thermal ALD of Ru on Ru(10-15) using Ru(acac)3 and HCOOH, doses: 10 Pa for 2 s then 100 Pa for 10 s, with 5 s purges, acac: acetylacetonate / a mean-field microkinetic model on optB88-vdW//rev-vdW-DF2 (worse than guessing on published processes) (remark: this model missed its lab check; every site acts as a step edge in the model; the precursor already loosens a ligand as it lands; the model has no sink for the precursor's carbon, so any that stays limits growth; no growth of Ru, with solid C favoured; that may be false, as this functional puts deposition too far uphill; not yet steady) / net growth per cycle (GPC) of Ru at 100 °C: 0.0099 atoms/nm²